Relaxed structures from a DFT study of interstitial O near the interface of ZrO2/SiO2 on Si(001)

They can include metastable forms and reference structures, such as a clean host or a free molecule. Learned potentials proposed many of the starting structures, and made any amorphous part.

A periodic cell (H4O131Si122Zr33, charge -1, net moment 1 μB), relaxed in r2SCAN:
290
Lattice="10.8885 0 0 0 10.8885 0 1.0815 -0.3679 38.1182" pbc="T T T"
O 2.899 2.706 0.185
Si 4.069 3.843 0.283
O 8.398 8.149 0.279
Si 9.549 9.299 0.342
Si 1.644 1.696 0.436
Si 2.068 7.027 0.355
Si 4.168 9.375 0.436
Si 7.31 6.969 0.534
Si 7.567 1.797 0.584
Si 9.255 3.562 0.638
Si 2.891 0.033 1.644
Si 0.322 8.13 1.57
Si 5.727 2.782 1.661
Si 3.076 5.449 1.727
Si 8.531 0.031 1.764
Si 8.392 5.373 1.84
Si 5.698 8.175 1.755
Si 0.162 2.735 1.886
Si 4.332 1.372 2.996
Si 9.86 6.787 3.034
Si 1.596 9.514 3.032
Si 1.617 4.144 3.091
Si 4.394 6.789 3.139
Si 7.084 9.561 3.073
Si 9.834 1.292 3.241
Si 6.982 4.095 3.179
Si 5.68 0.016 4.411
Si 2.983 2.727 4.399
Si 2.973 8.173 4.416
Si 8.459 8.156 4.395
Si 8.396 2.702 4.478
Si 0.276 5.473 4.474
Si 0.309 10.819 4.523
Si 5.694 5.456 4.554
Si 1.656 1.362 5.815
Si 7.029 1.351 5.815
Si 4.301 4.071 5.829
Si 9.782 4.085 5.811
Si 1.625 6.832 5.816
Si 7.105 6.827 5.829
Si 4.336 9.533 5.795
Si 9.784 9.485 5.828
Si 8.408 -0.016 7.148
Si 2.995 0.006 7.191
Si 0.26 2.715 7.164
Si 5.681 2.718 7.17
Si 8.435 5.441 7.196
Si 2.96 5.457 7.17
Si 0.252 8.144 7.196
Si 5.71 8.179 7.169
Si 9.76 1.349 8.512
Si 1.604 4.103 8.527
Si 7.04 4.072 8.532
Si 4.339 6.798 8.528
Si 1.611 9.518 8.533
Si 7.07 9.535 8.541
Si 4.354 1.371 8.558
Si 9.785 6.798 8.573
Si 5.731 0.015 9.903
Si 11.095 -0.034 9.869
Si 8.386 2.695 9.888
Si 2.991 2.771 9.878
Si 5.687 5.433 9.901
Si 11.134 5.428 9.922
Si 2.988 8.168 9.892
Si 8.406 8.164 9.918
Si 1.595 1.37 11.119
Si 9.717 4.072 11.238
Si 4.386 9.529 11.233
Si 7.061 1.349 11.326
Si 4.352 4.094 11.315
Si 1.618 6.808 11.254
Si 7.024 6.803 11.266
Si 9.742 9.525 11.309
Si 2.998 0.073 12.448
Si 11.089 2.644 12.482
Si 8.368 5.443 12.623
Si 2.994 5.503 12.647
Si 11.142 8.157 12.622
Si 8.36 -0.05 12.737
Si 5.71 2.717 12.704
Si 5.708 8.174 12.666
Si 1.557 4.032 13.759
Si 1.695 9.595 13.791
Si 4.308 1.303 13.98
Si 9.805 1.315 13.979
Si 9.759 6.8 13.977
Si 7.037 4.108 14.087
Si 4.277 6.919 14.084
Si 7.025 9.472 14.192
Si 2.648 2.505 15.117
Si 10.963 5.17 15.125
Si 0.578 0.169 15.208
Si 8.747 2.95 15.257
Si 3.301 8.769 15.276
Si 5.122 10.391 15.289
Si 5.862 5.763 15.354
Si 8.26 7.837 15.496
O 1.592 1.373 15.645
O 9.871 4.067 15.727
O 7.08 6.754 15.808
H 0.869 5.801 16.201
O 3.063 3.311 16.462
O 8.198 2.175 16.587
O 11.216 10.237 16.606
H 5.406 -0.066 16.688
O 5.083 5.431 16.744
O 2.511 8.655 16.74
O 8.933 8.117 16.969
Si 1.3 9.361 17.593
O 6.482 3.598 17.867
Si 2.582 3.381 18.01
O 10.027 5.926 18.001
Si 7.848 2.747 18.069
O 1.061 3.989 18.103
Si 5.303 4.671 18.151
Si 9.79 7.517 18.227
O 11.238 8.239 18.263
O 9.217 3.498 18.549
O 2.647 1.907 18.638
O 3.825 4.214 18.671
Si 10.499 4.519 18.683
O 1.97 10.269 18.746
O 7.385 1.585 19.064
O 5.933 5.602 19.308
Si 2.05 0.763 19.603
O 8.987 7.767 19.634
O 11.428 1.254 19.958
O 6.583 10.147 20.041
O 10.736 4.79 20.245
Si 7.479 0.599 20.336
O 9.076 0.291 20.462
Si 6.357 5.251 20.837
O 2.919 0.59 20.942
Si 10.337 1.046 21.113
O 7.807 4.601 21.098
Si 9.18 8.046 21.232
Zr 5.923 8.879 21.402
O 5.262 4.208 21.461
O 6.335 6.727 21.52
O 10.377 8.998 21.544
O 7.045 1.232 21.744
O 3.217 5.793 21.684
O 9.979 2.444 21.917
Zr 9.708 4.502 21.863
O 4.063 8.273 21.854
O 9.313 6.645 22.093
O 7.848 8.642 22.052
O 2.849 3.17 22.203
Si 3.87 4.411 22.227
O 1.491 7.697 22.21
O 10.95 0.296 22.414
Si 2.971 7.216 22.407
O 5.235 10.387 22.665
Zr 3.184 1.068 22.873
O 11.278 4.83 23.196
Zr 11.523 9.244 23.176
Zr 7.566 6.696 23.36
O 2.521 9.984 23.396
Zr 6.507 0.903 23.66
O 4.874 2.039 23.713
O 1.566 1.82 23.789
O 6.439 5.089 23.85
O 3.816 4.673 23.869
Zr 10.385 1.557 24.049
O 8.829 4.887 23.965
O 5.843 7.694 24.043
O 8.358 2.026 24.089
O 3.302 7.254 24.079
Zr 1.853 3.832 24.213
Zr 4.37 9.26 24.25
O 11.413 7.828 24.737
Zr 10.382 6.009 24.83
O 10.591 10.624 24.833
O 8.694 7.46 24.854
Zr 4.994 5.994 25.028
O 6.22 10.147 24.964
Zr 7.474 3.657 25.081
O 3.718 0.35 25.221
O 10.957 3.117 25.321
O 1.348 5.475 25.557
O 6.536 1.683 25.698
O 2.694 3.028 25.946
O 5.57 4.076 25.929
Zr 4.552 2.257 26.102
Zr 2.081 7.322 26.088
O 3.678 8.738 26.139
O 6.657 6.265 26.392
O 3.71 6.023 26.587
O 8.557 9.734 26.624
O 9.732 5.986 26.706
Zr 8.244 7.574 26.879
Zr 10.453 10.431 26.91
Zr 6.732 10.61 26.883
O 1.445 0.796 26.99
O 7.972 3.736 26.994
O 1.21 9.117 26.985
Zr 2.976 10.432 27.047
O 9.897 1.489 27.123
Zr 0.894 2.738 27.224
O 4.745 0.662 27.528
O 6.433 8.756 27.698
Zr 6.428 4.823 27.926
O 4.97 3.25 28.178
O 1.802 6.857 28.154
O 9.894 7.922 28.164
O 7.31 1.046 28.327
O 10.371 3.937 28.348
O 2.297 3.667 28.399
Zr 8.86 2.476 28.562
Zr 3.211 5.476 28.58
O 7.916 6.162 28.652
Zr 9.868 5.871 28.922
O 5.133 6.205 28.962
O 2.734 9.628 29.009
O 10.542 10.341 29.008
Zr 11.641 8.517 29.139
Zr 5.611 1.698 29.389
O 11.702 1.856 29.502
O 7.213 3.438 29.531
Zr 5.792 8.165 29.555
O 5.439 10.427 29.872
O 3.679 1.436 30.009
O 11.005 6.941 30.27
Zr 2.279 2.901 30.365
O 2.742 5.025 30.445
O 9.179 1.866 30.459
O 7.433 8.225 30.534
Zr 3.598 10.265 30.683
Zr 10.841 0.482 30.773
O 9.411 4.664 30.942
O 4.406 8.37 30.988
O 11.743 9.386 31.037
O 5.74 2.525 31.395
Zr 7.793 3.274 31.579
O 1.907 0.832 31.802
O 0.914 3.677 31.769
Si 10.471 4.509 32.149
Si 7.72 8.44 32.112
O 3.366 3.318 32.258
O 6.986 4.915 32.361
O 4.361 5.91 32.366
O 9.178 7.929 32.442
Zr 11.179 7.936 32.393
O 9.836 0.119 32.486
O 2.268 7.259 32.458
O 7.418 9.979 32.503
Zr 2.382 5.203 32.575
Si 4.731 2.594 32.684
O 7.738 1.731 32.825
O 11.104 5.838 32.788
O 3.233 9.77 32.802
O 6.574 7.56 32.91
Si 8.358 0.276 33.114
O 4.242 1.084 33.057
Si 2.754 0.388 33.153
Zr 4.119 7.752 33.17
O 9.747 3.614 33.328
Si 6.597 5.981 33.495
O 5.382 3.28 34.011
O 11.274 8.804 34.198
O 5.18 6.097 34.277
O 1.989 0.662 34.525
O 2.394 5.269 34.565
O 7.73 5.804 34.618
O 8.271 0.117 34.744
Si 10.071 3.429 34.953
O 3.308 7.732 35.009
O 11.557 2.769 35.261
O 8.824 2.572 35.514
Si 5.114 2.801 35.548
Si 1.998 1.852 35.631
O 3.501 2.49 35.554
O 9.961 4.899 35.618
Si 2.471 6.487 35.624
O 9.429 7.531 35.577
Si 10.896 8.236 35.644
O 6.237 1.612 35.737
Si 7.846 1.292 35.765
Si 8.816 6.057 35.751
O 11.898 7.046 36.067
O 5.436 3.808 36.805
O 10.92 9.318 36.892
O 1.913 1.191 37.12
O 2.963 5.872 37.066
O 8.056 5.953 37.192
O 8.201 0.791 37.26
H 10.863 3.604 37.443
H 5.899 9.595 37.354
O 4.167 7.876 38.083

A periodic cell (H4O131Si122Zr33), relaxed in r2SCAN:
290
Lattice="10.8885 0 0 0 10.8885 0 1.0815 -0.3679 38.1182" pbc="T T T"
O 2.891 2.716 0.255
Si 4.059 3.85 0.263
Si 2.065 7.012 0.31
O 8.404 8.159 0.338
Si 9.558 9.302 0.328
Si 1.638 1.691 0.422
Si 4.17 9.376 0.402
Si 7.571 1.802 0.546
Si 7.314 6.965 0.489
Si 9.268 3.563 0.612
Si 2.899 0.03 1.645
Si 0.33 8.118 1.587
Si 5.73 2.783 1.669
Si 3.067 5.452 1.743
Si 5.698 8.174 1.739
Si 8.524 0.038 1.769
Si 8.396 5.365 1.828
Si 0.154 2.731 1.895
Si 4.334 1.371 2.986
Si 9.856 6.78 3.023
Si 1.599 9.513 3.026
Si 1.613 4.138 3.083
Si 4.393 6.797 3.127
Si 7.081 9.555 3.056
Si 9.826 1.292 3.243
Si 6.985 4.098 3.173
Si 5.682 0.014 4.415
Si 2.984 2.721 4.41
Si 2.974 8.176 4.428
Si 8.456 8.151 4.4
Si 8.394 2.706 4.493
Si 0.268 5.465 4.482
Si 0.307 10.814 4.527
Si 5.691 5.456 4.554
Si 7.027 1.348 5.816
Si 1.65 1.357 5.815
Si 4.301 4.07 5.827
Si 9.78 4.083 5.818
Si 1.621 6.826 5.812
Si 7.1 6.823 5.827
Si 4.337 9.535 5.796
Si 9.783 9.481 5.826
Si 2.992 0.003 7.202
Si 8.407 -0.021 7.158
Si 0.258 2.71 7.178
Si 5.677 2.715 7.181
Si 8.429 5.439 7.208
Si 2.957 5.452 7.18
Si 0.249 8.139 7.204
Si 5.708 8.176 7.18
Si 9.755 1.345 8.518
Si 1.602 4.098 8.534
Si 7.037 4.068 8.538
Si 4.336 6.795 8.531
Si 1.608 9.514 8.536
Si 7.068 9.531 8.546
Si 4.348 1.368 8.563
Si 9.78 6.795 8.577
Si 5.727 0.011 9.915
Si 11.091 -0.04 9.882
Si 8.381 2.689 9.904
Si 2.986 2.766 9.894
Si 5.682 5.428 9.915
Si 11.129 5.424 9.932
Si 2.984 8.163 9.904
Si 8.402 8.158 9.933
Si 1.59 1.362 11.128
Si 9.713 4.068 11.245
Si 4.383 9.522 11.239
Si 7.054 1.343 11.335
Si 4.348 4.089 11.325
Si 1.614 6.804 11.259
Si 7.02 6.797 11.275
Si 9.736 9.52 11.317
Si 2.994 0.066 12.466
Si 11.084 2.637 12.5
Si 8.363 5.434 12.643
Si 11.136 8.148 12.635
Si 5.705 2.711 12.721
Si 2.987 5.499 12.66
Si 5.703 8.169 12.682
Si 8.352 -0.058 12.751
Si 1.549 4.031 13.767
Si 1.691 9.583 13.796
Si 4.303 1.296 13.993
Si 9.799 1.304 13.985
Si 9.756 6.792 13.987
Si 7.031 4.099 14.099
Si 4.268 6.916 14.09
Si 7.019 9.466 14.204
Si 2.639 2.505 15.136
Si 0.57 0.154 15.226
Si 10.961 5.165 15.151
Si 8.739 2.933 15.283
Si 3.293 8.764 15.298
Si 5.121 10.39 15.31
Si 5.849 5.755 15.377
Si 8.259 7.83 15.516
O 1.581 1.365 15.629
O 9.867 4.054 15.713
O 7.074 6.747 15.791
H 0.875 5.799 16.215
O 3.045 3.314 16.467
O 8.186 2.154 16.594
O 11.213 10.216 16.606
H 5.415 -0.065 16.704
O 2.501 8.642 16.742
O 5.062 5.433 16.751
O 8.933 8.11 16.971
Si 1.293 9.348 17.618
O 6.472 3.598 17.825
Si 2.565 3.375 18.029
O 10.015 5.912 17.978
Si 7.827 2.74 18.084
O 1.045 3.985 18.093
Si 5.296 4.663 18.165
Si 9.781 7.497 18.245
O 11.233 8.217 18.258
O 9.206 3.49 18.528
O 2.632 1.891 18.623
O 3.815 4.204 18.67
Si 10.484 4.512 18.696
O 1.969 10.265 18.743
O 7.341 1.588 19.068
O 5.937 5.592 19.303
Si 2.045 0.758 19.619
O 8.972 7.752 19.63
O 11.421 1.243 19.955
O 6.571 10.134 20.032
O 10.724 4.795 20.243
Si 7.463 0.583 20.337
O 9.067 0.296 20.418
Si 6.361 5.248 20.844
O 2.924 0.585 20.94
Si 10.318 1.04 21.107
O 7.806 4.583 21.072
Si 9.173 8.044 21.234
Zr 5.908 8.879 21.421
O 5.257 4.208 21.451
O 6.348 6.726 21.511
O 10.383 8.99 21.507
O 7.047 1.209 21.748
O 3.205 5.783 21.67
O 4.047 8.255 21.755
O 9.966 2.443 21.895
Zr 9.696 4.496 21.88
O 9.303 6.641 22.084
O 7.851 8.648 22.052
O 2.851 3.163 22.196
Si 3.865 4.409 22.223
O 1.485 7.694 22.191
O 10.911 0.285 22.409
Si 2.97 7.219 22.375
O 5.212 10.387 22.671
Zr 3.187 1.066 22.886
O 11.271 4.828 23.186
Zr 11.517 9.235 23.163
Zr 7.565 6.711 23.366
O 2.514 9.975 23.381
Zr 6.502 0.9 23.671
O 4.872 2.041 23.708
O 1.552 1.814 23.769
O 6.435 5.099 23.838
O 3.81 4.679 23.861
O 8.823 4.887 23.954
O 3.31 7.272 24.046
O 5.836 7.715 24.011
Zr 10.375 1.549 24.054
O 8.35 2.028 24.083
Zr 1.847 3.828 24.204
Zr 4.358 9.274 24.272
O 11.408 7.821 24.72
Zr 10.376 6.002 24.833
O 10.587 10.62 24.832
O 8.697 7.465 24.852
Zr 4.989 6.003 25.014
O 6.213 10.15 24.971
Zr 7.463 3.659 25.08
O 3.707 0.345 25.208
O 10.95 3.119 25.31
O 1.344 5.472 25.546
O 6.528 1.688 25.695
O 2.689 3.022 25.924
O 5.56 4.083 25.921
Zr 4.548 2.266 26.113
Zr 2.07 7.324 26.079
O 3.668 8.736 26.142
O 6.654 6.267 26.375
O 3.7 6.028 26.564
O 8.547 9.736 26.624
O 9.725 5.982 26.704
Zr 8.237 7.578 26.879
Zr 10.441 10.436 26.913
Zr 6.722 10.607 26.896
O 1.438 0.799 26.986
O 7.968 3.737 26.987
O 1.198 9.119 26.973
O 9.89 1.495 27.121
Zr 2.963 10.433 27.052
Zr 0.884 2.74 27.217
O 4.737 0.655 27.521
O 6.423 8.746 27.688
Zr 6.423 4.821 27.921
O 1.786 6.851 28.133
O 4.976 3.234 28.165
O 9.889 7.92 28.156
O 7.305 1.05 28.326
O 2.312 3.64 28.373
O 10.367 3.943 28.357
Zr 8.855 2.477 28.572
Zr 3.199 5.468 28.555
O 7.904 6.171 28.65
Zr 9.862 5.878 28.922
O 5.121 6.189 28.949
O 2.731 9.611 28.995
O 10.534 10.34 29.006
Zr 11.639 8.521 29.129
Zr 5.601 1.683 29.395
O 11.69 1.852 29.495
O 7.211 3.453 29.531
Zr 5.811 8.148 29.554
O 5.438 10.421 29.856
O 3.673 1.424 30.012
O 11.001 6.954 30.268
Zr 2.264 2.902 30.356
O 2.664 5.027 30.397
O 9.166 1.864 30.463
O 7.479 8.284 30.491
Zr 3.599 10.237 30.677
Zr 10.843 0.487 30.772
O 9.395 4.674 30.968
O 4.427 8.36 30.975
O 11.763 9.4 31.023
O 5.744 2.511 31.4
Zr 7.775 3.306 31.581
O 1.912 0.834 31.816
O 0.904 3.671 31.761
Si 7.746 8.477 32.076
O 3.369 3.332 32.215
Si 10.482 4.519 32.156
O 4.298 5.915 32.341
O 6.938 4.9 32.407
Zr 11.206 7.945 32.379
O 9.203 7.994 32.441
O 9.851 0.149 32.5
Zr 2.421 5.252 32.527
O 2.266 7.306 32.502
O 7.422 10.012 32.489
Si 4.722 2.618 32.672
O 11.1 5.859 32.782
O 6.61 7.559 32.833
O 3.286 9.782 32.795
O 7.753 1.772 32.862
Si 8.365 0.304 33.102
Si 2.777 0.383 33.15
O 4.241 1.129 33.116
Zr 4.2 7.688 33.185
O 9.777 3.631 33.361
Si 6.631 6.02 33.533
O 5.347 3.331 34.01
O 11.305 8.82 34.211
O 5.343 6.27 34.445
O 2.01 0.646 34.536
O 7.901 5.818 34.519
O 2.375 5.248 34.563
O 8.279 0.132 34.743
Si 10.102 3.442 34.962
O 3.31 7.728 35.023
O 11.571 2.756 35.301
Si 5.11 2.823 35.524
Si 2.01 1.84 35.619
O 3.51 2.485 35.613
O 8.855 2.593 35.559
Si 2.483 6.473 35.591
O 9.477 7.554 35.647
Si 10.95 8.246 35.642
Si 7.856 1.319 35.735
O 6.251 1.657 35.739
O 10.024 4.897 35.678
Si 8.885 6.066 35.722
O 1.05 7.065 36.125
O 5.427 3.818 36.814
O 10.954 9.337 36.91
O 1.916 1.178 37.129
O 2.975 5.836 37.057
O 8.072 5.959 37.159
O 8.179 0.794 37.251
H 5.892 9.592 37.318
H 10.921 3.626 37.446
O 4.157 7.875 38.105

A periodic cell (H4O131Si122Zr33, charge -2), relaxed in r2SCAN:
290
Lattice="10.8885 0 0 0 10.8885 0 1.0815 -0.3679 38.1182" pbc="T T T"
O 2.896 2.696 0.224
Si 4.06 3.839 0.293
Si 2.051 7.005 0.343
O 8.393 8.157 0.304
Si 1.639 1.682 0.44
Si 9.555 9.298 0.362
Si 4.153 9.361 0.425
Si 7.306 6.964 0.493
Si 7.562 1.794 0.578
Si 9.255 3.549 0.642
Si 2.886 0.02 1.646
Si 0.317 8.111 1.578
Si 5.722 2.774 1.665
Si 3.063 5.442 1.733
Si 5.691 8.159 1.734
Si 8.521 0.027 1.769
Si 8.379 5.368 1.82
Si 0.156 2.719 1.894
Si 4.326 1.361 2.996
Si 9.846 6.774 3.031
Si 1.59 9.5 3.033
Si 1.608 4.133 3.094
Si 4.388 6.783 3.134
Si 7.071 9.547 3.064
Si 9.824 1.283 3.248
Si 6.978 4.091 3.174
Si 5.671 0.002 4.409
Si 2.976 2.715 4.399
Si 8.447 8.145 4.391
Si 2.968 8.164 4.417
Si 8.388 2.697 4.479
Si 5.687 5.449 4.549
Si 0.262 5.461 4.474
Si 0.301 10.806 4.523
Si 7.02 1.34 5.811
Si 1.647 1.35 5.815
Si 4.295 4.061 5.826
Si 9.774 4.075 5.815
Si 1.615 6.82 5.812
Si 7.096 6.816 5.829
Si 4.328 9.523 5.798
Si 9.774 9.473 5.826
Si 8.4 -0.027 7.146
Si 2.986 -0.005 7.192
Si 0.252 2.702 7.165
Si 5.672 2.706 7.168
Si 2.951 5.445 7.168
Si 8.426 5.431 7.197
Si 0.243 8.132 7.194
Si 5.702 8.168 7.171
Si 9.751 1.337 8.512
Si 1.596 4.091 8.527
Si 7.031 4.06 8.532
Si 4.33 6.787 8.527
Si 1.601 9.506 8.533
Si 7.062 9.525 8.541
Si 4.345 1.36 8.558
Si 9.777 6.786 8.573
Si 5.722 0.003 9.903
Si 11.087 -0.046 9.87
Si 8.377 2.683 9.888
Si 2.982 2.76 9.879
Si 5.678 5.421 9.9
Si 11.125 5.416 9.922
Si 2.979 8.156 9.891
Si 8.398 8.153 9.919
Si 1.585 1.358 11.12
Si 9.708 4.059 11.238
Si 4.377 9.517 11.233
Si 7.051 1.338 11.326
Si 4.343 4.083 11.316
Si 1.61 6.796 11.255
Si 7.015 6.79 11.266
Si 9.733 9.513 11.31
Si 2.989 0.062 12.449
Si 11.079 2.631 12.483
Si 8.358 5.429 12.624
Si 2.985 5.492 12.649
Si 11.133 8.144 12.622
Si 8.35 -0.062 12.737
Si 5.701 2.705 12.705
Si 5.698 8.161 12.666
Si 1.547 4.02 13.76
Si 1.686 9.582 13.791
Si 4.298 1.292 13.981
Si 9.795 1.302 13.981
Si 9.75 6.787 13.977
Si 7.027 4.095 14.089
Si 4.268 6.907 14.086
Si 7.016 9.458 14.193
Si 2.637 2.494 15.119
Si 10.952 5.157 15.128
Si 0.567 0.154 15.209
Si 8.734 2.934 15.261
Si 3.292 8.758 15.278
Si 5.114 10.379 15.289
Si 5.851 5.749 15.358
Si 8.252 7.824 15.497
O 1.581 1.359 15.638
O 9.86 4.052 15.72
O 7.071 6.741 15.804
H 0.86 5.79 16.201
O 3.048 3.301 16.461
O 8.184 2.158 16.587
O 11.208 10.223 16.604
H 5.399 -0.077 16.687
O 5.072 5.417 16.746
O 2.504 8.647 16.738
O 8.928 8.104 16.965
Si 1.292 9.35 17.599
O 6.469 3.582 17.859
Si 2.567 3.369 18.014
O 10.014 5.911 17.994
Si 7.834 2.73 18.075
O 1.047 3.981 18.097
Si 5.295 4.658 18.157
Si 9.781 7.501 18.23
O 11.233 8.219 18.252
O 9.207 3.483 18.537
O 2.628 1.891 18.631
O 3.813 4.2 18.668
Si 10.485 4.506 18.689
O 1.959 10.261 18.746
O 7.367 1.566 19.061
O 5.928 5.59 19.305
Si 2.039 0.753 19.613
O 8.979 7.76 19.627
O 11.416 1.24 19.962
O 6.571 10.129 20.045
O 10.725 4.78 20.244
Si 7.466 0.579 20.34
O 9.067 0.282 20.448
Si 6.358 5.244 20.84
O 2.916 0.585 20.942
Si 10.321 1.036 21.118
O 7.803 4.58 21.077
Si 9.176 8.042 21.23
Zr 5.905 8.871 21.427
O 5.255 4.207 21.456
O 6.348 6.721 21.512
O 10.382 8.987 21.525
O 7.038 1.216 21.744
O 3.202 5.783 21.673
O 4.042 8.251 21.723
O 9.966 2.438 21.907
Zr 9.698 4.493 21.877
O 9.305 6.636 22.079
O 7.854 8.64 22.052
O 2.848 3.165 22.2
Si 3.863 4.41 22.227
O 1.485 7.694 22.198
O 10.921 0.284 22.419
Si 2.973 7.224 22.371
O 5.21 10.383 22.675
Zr 3.186 1.064 22.884
O 11.27 4.823 23.189
Zr 11.519 9.235 23.174
Zr 7.569 6.71 23.364
O 2.52 9.973 23.386
Zr 6.5 0.902 23.67
O 4.871 2.04 23.698
O 1.555 1.812 23.774
O 6.435 5.101 23.838
O 3.809 4.682 23.863
O 8.823 4.887 23.957
O 3.32 7.281 24.04
O 5.84 7.722 24.002
Zr 10.378 1.547 24.067
O 8.351 2.023 24.087
Zr 1.848 3.826 24.21
Zr 4.362 9.286 24.29
O 11.409 7.82 24.726
Zr 10.375 6.001 24.839
O 10.588 10.617 24.839
O 8.7 7.467 24.852
Zr 4.993 6.008 25.015
O 6.221 10.155 24.975
Zr 7.461 3.659 25.082
O 3.717 0.343 25.214
O 10.955 3.115 25.318
O 1.346 5.472 25.546
O 6.523 1.694 25.693
O 2.694 3.02 25.922
O 5.559 4.086 25.922
Zr 4.55 2.269 26.132
Zr 2.074 7.323 26.087
O 3.672 8.735 26.152
O 6.657 6.271 26.371
O 3.702 6.028 26.558
O 8.547 9.739 26.631
O 9.725 5.984 26.706
Zr 8.24 7.582 26.884
Zr 10.442 10.434 26.929
Zr 6.721 10.613 26.906
O 1.442 0.797 26.982
O 7.974 3.743 26.982
O 1.202 9.119 26.977
O 9.892 1.494 27.128
Zr 2.964 10.43 27.069
Zr 0.89 2.737 27.236
O 4.741 0.651 27.527
O 6.414 8.752 27.685
Zr 6.43 4.819 27.925
O 1.801 6.859 28.131
O 4.99 3.228 28.163
O 9.892 7.925 28.154
O 7.308 1.059 28.326
O 2.329 3.632 28.366
O 10.373 3.949 28.36
Zr 8.86 2.479 28.588
Zr 3.203 5.467 28.565
O 7.899 6.188 28.65
Zr 9.862 5.881 28.938
O 5.128 6.181 28.947
O 2.732 9.621 29.002
O 10.538 10.341 29.011
Zr 11.643 8.52 29.143
Zr 5.604 1.682 29.421
O 11.697 1.851 29.483
O 7.224 3.472 29.533
Zr 5.826 8.144 29.561
O 5.454 10.441 29.869
O 3.677 1.431 30.008
O 11.015 6.944 30.252
Zr 2.261 2.911 30.369
O 2.647 5.025 30.383
O 9.179 1.866 30.46
O 7.511 8.339 30.456
Zr 3.612 10.238 30.693
Zr 10.856 0.492 30.785
O 9.395 4.692 30.97
O 4.434 8.364 30.953
O 11.763 9.407 31.027
O 5.744 2.536 31.403
Zr 7.774 3.338 31.605
O 11.781 3.675 31.749
O 1.918 0.843 31.814
Si 7.773 8.5 32.049
O 3.366 3.334 32.207
Si 10.486 4.536 32.163
O 4.283 5.913 32.345
O 6.925 4.908 32.43
O 9.232 8.023 32.402
Zr 11.239 7.968 32.43
O 9.86 0.174 32.506
Zr 2.446 5.275 32.54
O 2.271 7.328 32.519
O 7.44 10.028 32.485
Si 4.723 2.64 32.685
O 7.754 1.783 32.848
O 11.099 5.879 32.779
O 6.645 7.555 32.768
O 3.298 9.794 32.787
Si 8.371 0.322 33.11
O 4.252 1.139 33.101
Si 2.788 0.394 33.154
Zr 4.243 7.654 33.226
O 9.778 3.646 33.361
Si 6.668 6.055 33.56
O 5.339 3.349 34.022
O 11.306 8.858 34.236
O 2.017 0.652 34.532
O 7.977 5.821 34.478
O 5.429 6.385 34.493
O 2.376 5.253 34.569
O 8.283 0.154 34.743
Si 10.108 3.453 34.972
O 3.304 7.721 35.026
O 11.571 2.75 35.29
O 8.848 2.61 35.545
Si 5.109 2.834 35.546
Si 2.012 1.838 35.635
O 3.508 2.489 35.597
Si 2.481 6.471 35.614
O 9.483 7.573 35.632
O 6.253 1.662 35.723
O 10.048 4.908 35.682
Si 8.907 6.079 35.73
Si 10.951 8.271 35.672
Si 7.858 1.333 35.754
O 1.042 7.072 36.114
O 5.428 3.817 36.829
O 10.957 9.347 36.935
O 1.92 1.172 37.13
O 2.957 5.837 37.072
O 8.074 5.966 37.144
O 8.188 0.808 37.255
H 5.879 9.584 37.343
H 10.886 3.583 37.457
O 4.141 7.868 38.1
